Compound	Functional	Remark	Formation energy (against CH4(g), NH3(g), SiH4(g) and H2(g)) [eV]
SiH2N(C(CH3)(NCH3))(CH3)(ad) on the ruthenium (10-15) crystal face	rev-vdW-DF2	this method missed its lab check; some starts fell apart, so it may be short-lived	-0.07